[r2SCAN+rVV10] calcium- and titanium-codoped wurtzite AlN, with 8.33% and 8.33% of cation sites occupied, respectively, (0001) film, -3% epitaxial strain, one Al40Ca4Ti4N48 SQS supercell: effective CN of Al = 3.9, d_mean(Al), bond length = 1.871 Å, effective CN of Ca = 4.0, d_mean(Ca), bond length = 2.211 Å, effective CN of Ti = 4.0, d_mean(Ti), bond length = 1.915 Å
[HSE06 on r2SCAN geometries] a-In–Ga–Zn–O with cation ratio In:Ga:Zn = 1:2:1, O atom (bonded to 2 In and 1 Ga; 3.76 Å from the defect) at an O vacancy (charge +2; the missing O was bonded to 1 In and 2 Ga; nearest metals In at 1.8 Å, Ga at 2.1 Å, Ga at 2.9 Å, Zn at 3.2 Å and Ga at 3.3 Å) (remark: such values missed their lab check; a learned potential made the glass): nuclear quadrupole coupling constant C_Q of ¹⁷O = 6.81 MHz
[ωB97X-D3(BJ)] gaseous ReO2Cl3⁺, doublet, cation of: trichlorodioxorhenium: largest ∠Cl–Re–O = 125 °, O–Re–O angle = 108 °
[DFT (LDA)] rutile-structured TiO2 with 2 aluminum substituted for titanium and 1 missing oxygen atom per 8 formula units, (110) film, biaxial strain ε = 0%, minimum-energy configuration among those sampled, Cm space group, ideal rutile coordinates with a ≤ b (remark: the same calculation in r2SCAN+rVV10 missed its lab check; r2SCAN+rVV10 missed a lab check of how strain shifts anatase's soft mode; undoped rutile TiO2 comes out much too soft): wavenumber of the soft transverse optical phonon polarised along a = 271 cm-1, soft-mode wavenumber along b = 271 cm-1, soft-mode frequency along the c axis = 125 cm-1, Δε_soft/ε_ion along a = 0.11, soft-mode fraction of the ionic dielectric constant along b = 0.11, fractional soft-mode contribution to ε_ion along c = 0.13
[ωB97X-D3(BJ)] gaseous Ga(iPr)3, name: triisopropylgallium: Hirshfeld atomic charge of Ga = 0.48 e, Hirshfeld charge on each isopropyl ligand = -0.16 e
[HSE06 (relaxed in HSE06)] self-trapped holes (a peroxide at charge +2) in amorphous Ga2O3, mean over sites at the top of the valence band (remark: a learned potential made the glass; not checked against measurements, and a related check on crystals missed): effective electron–electron correlation energy U = -0.69 eV
[ωB97M-V//r2SCAN+rVV10] β-Si3N4(0001) with 6.0 OH and 6.0 NH per nm², reaction O-H* + Hf(NO3)4 → O-Hf(NO3)3* + HNO3, 1.50 nm² cell (remark: not checked against measurements; the slab has a lower form): reaction energy to the adsorbed products, relative to the separated reactants = -0.84 eV, ΔE, separated reactants → separated products = -0.04 eV, reaction energy from the separated reactants to the separated products, with the surface annealed = -0.17 eV, reaction energy for desorption of the gaseous product = 0.79 eV
[ωB97X-D3(BJ)] the product complex of the gas-phase ligand exchange NbBr5 + AlI3 → NbBr4I + AlBrI2, singlet: entropy minus the summed entropies of the isolated reactants, all at 1 bar and 298 K = -181.6 J/(mol K), length of the extra bromine-aluminum bond connecting the two reaction partners = 2.38 Å, Mayer bond index of the additional Br–Al bond joining the two reactants = 0.71, total Hirshfeld charge of the reactant 1 fragment = 0.16 e
[PBEsol + Landauer transport] Co at the Σ9 (114)[1-10] symmetric tilt grain boundary in bcc W, substituting for W, 4.69 solute atoms per nm² (remark: the same calculation in r2SCAN missed its lab check on pure metals' clean boundaries; what a magnetic solute adds depends strongly on the functional; the functionals differ on the solute's moment; may not be converged; its magnetic state is unsure): specific resistance for spin-up electrons = 3.23 fΩ m², spin-down specific resistance = 3.23 fΩ m²
[r2SCAN with half a core hole] melt-quenched amorphous InGaZnO4 (quench rate 270 K/ps), O atom (neighbours Zn at 1.92 Å (which has 4 O), In at 2.07 Å (5 O), In at 2.20 Å (6 O)), quenched, defect-free, sample ID 1, 1 eV broadening applied, energy calibrant: measured ZnO peak (remark: not checked against measurements; a learned potential made the glass): cross section at the 1st of 2 maxima in the O K-edge NEXAFS spectrum = 1.12 Mb, cross section at the 2nd of 2 maxima in the O K-edge NEXAFS = 0.75 Mb
[PBE0-D3(BJ)] gas-phase reaction GeH3(NMe2) → GeH2 + HNMe2 (remark: not checked against measurements): ΔH‡ (298 K), one step = 204.9 kJ/mol, entropy of activation at 298 K and 1 bar (one step) = 2 J/(mol K)
[r2SCAN with a full core hole] a-In–Ga–Zn–O with cation ratio In:Ga:Zn = 10:1:1, O atom (neighbours In at 2.13 Å (which has 5 O), In at 2.16 Å (5 O), In at 2.28 Å (6 O), In at 2.42 Å (5 O); 2.72 Å from the defect) at an O vacancy (charge 0; the missing O was bonded to 4 In; nearest metals In at 1.9 Å, In at 2.1 Å, In at 2.3 Å, In at 2.3 Å and In at 3.4 Å), broadening width 1 eV, energies corrected to reproduce the experimental peak in ZnO (remark: such values missed their lab check; a learned potential made the glass): leading-edge position of the O K-edge XAS at σ_abs = 0.25 Mb = 530.96 eV, centroid energy of the O K-edge absorption spectrum between 528 and 548 eV = 538.02 eV, O K-edge NEXAFS peak position (1st of 3) = 532.1 eV, absorption peak position E_peak at the O K edge (peak 2 of 3) = 538.6 eV, oxygen K-edge NEXAFS peak position (3rd peak out of 3) = 545.9 eV
[DD-r2SCAN] low quartz (silicon(IV) oxide), N in an interstitial position, μ_tot(q = 0) = 1 μB, μ_tot(q = -1) = 0 μB: acceptor ionization energy (0/-1) = 6.79 eV, E_CBM - E(0/-1) = 3.79 eV
[CCSD(T)//ωB97X-D3(BJ)] the gas-phase dissociation RhCp(CO) → Rh(CO) + Cp (remark: not checked against measurements; some of this molecule's thresholds have a large triples correction; a ground state's spin is unsure): dissociation energy at 0 K = 3.22 eV
[harmonic transition-state theory on RPBE//rev-vdW-DF2] the reaction Mo(PhEt)* → Mo* + PhEt* on Mo(110) precovered with 8.0 O per nm², 1.12 nm² cell, PhEt: ethylbenzene (remark: the layer rearranges into a higher form than its reference, and a lower one may exist; only an estimate, as no saddle converged): common logarithm of the rate constant of the back reaction in s⁻¹ per site, at 300 °C and unit coverages = 11.1
[DD-RSH-CAM] yttrium aluminum garnet (Y3Al5O12), C on the Al site, Wyckoff position 24d, coordinated by 4 O at an average distance of 1.77 Å: nearest-neighbour C–O distance, charge state +1 = 1.27 Å, off-center displacement of C (charge state +1) = 0.61 Å, nearest-neighbour C–O distance, charge state -1 = 1.28 Å, off-center displacement of C (charge state -1) = 1.33 Å
[r2SCAN with HSE06 band edges] MgAl2O4 spinel in Fd-3m, interstitial Cu, in the growth that favours it most, with chemical potentials relative to the elements of 0 eV for Cu (remark: a lower state may be missing; an unsure finite-size correction; not checked against measurements): formation energy at the VBM for charge state +3 = -2.10 eV
[B2GP-PLYP-D3(BJ)//ωB97X-D3(BJ)] gaseous Mo(NtBu)2H2, name: bis(tert-butylimido)dihydridomolybdenum (remark: not checked against measurements; spin-contaminated): vertical ionization energy = 9.41 eV, AIE = 8.69 eV
[r2SCAN on r2SCAN+rVV10 geometries] uncovered (111) face of iridium, S atom (bonded to 3 Ir of the surface) of reacted COS (split into CO (on Ir) and S (on Ir)), surface coverage 0.98 nm⁻² (remark: other products may be lower): Bader effective charge of sulfur in the ground state = -0.22 e, final-state partial charge on S from Bader analysis, including the charge of the core hole = -0.30 e, ΔN_Bader of the adsorbate (core-hole state minus ground state, overestimates charge transfer) = 1.09
[DFT-r2SCAN] SiGe (F-43m) with Bi replacing 3.7% of the Si atoms (8.7×10²⁰ cm⁻³), ordered alloy, neutral dopants in a periodic supercell, undoped r2SCAN lattice parameters (remark: not checked against measurements): ⟨Δa/a⟩ expected on full cell relaxation = 0.468 %, relative change in lattice parameter per unit dopant concentration = 5.39 Å³, calculated lattice-strain contribution to the doping-induced band gap change = 0.022 eV
[DFT-r2SCAN] O_i in an W(110)/a-HfO2/W(110) stack, separation of 1.2 Å from the electrode's top atomic plane facing interface 1, areal concentration 8.8×10¹³ cm⁻² (remark: one site in one model; includes a wider rearrangement of the stack; only its sign was checked against measurements): ΔΦ_B,n (> 0 when the effective work function increases) = 0.03 eV
[harmonic transition-state theory on r2SCAN+rVV10//rev-vdW-DF2] the reaction SiHI3* → SiI3* + H* on Si-terminated NbSi2(10-12) (remark: the same calculation in rev-vdW-DF2 missed its lab check on barriers; an adsorbate has partly split; the path may rise further; only an estimate, as no saddle converged): lg(k_fwd/s⁻¹) at 200 °C = 8.7, lg(k_fwd/s⁻¹) at 300 °C = 9.4, lg(k_fwd/s⁻¹) at 400 °C = 9.9
[DFT-r2SCAN] an extra Cu atom in hydrogenated amorphous silicon carbonitride (SiCN:H) with 39% H, mean over cells' lowest sites (remark: not checked against measurements; the glass is a bond-switching model; an electronic state is unsure; inside a band): E(+2/+1) - E_VBM = -0.54 eV
[ωB97M-V/SMD//B3LYP-D4] first intermediate in the aqueous cleavage of the Si-F bond of Si(OH)2F-F by water, 3 further explicit waters, in pure water, associative path; at this point: adduct: Si-F Wiberg bond order (bond to the leaving group) = 0.59, IAO partial charge of the central Si = 1.98 e, leaving F atom charge (IAO) = -0.60 e